DFT results

O2 Ti1 (space group P3121, no. 152) | DFT (PBE) | enthalpy of formation: -3.00 eV atom⁻¹; vs measured: O2 Ti1 (phase not stated): formation enthalpy -945.4 kJ/mol
N2 Nb1 V1 (space group P321, no. 150) | DFT (PBEsol) | enthalpy of formation: -1.25 eV atom⁻¹
Ge2 Sb2 Te5 (space group P1, no. 1), P1-ordered, unlike-pair fraction 44% | r2SCAN meta-GGA (remark: doubtful: it includes the strain energy of another functional's geometry) | enthalpy of formation: -0.05 eV atom⁻¹; vs measured: Ge2 Sb2 Te5 (layered tetradymite-like, P-3m1): formation enthalpy -96.16 kJ/mol (298 K, silver-saturated, extrapolated from 455-505 K, EMF of galvanic cells)
As1 H1 Mg2 (space group P4/mmm, no. 123) | PET-OMAD-S (machine-learned potential) | enthalpy of formation: -0.42 eV atom⁻¹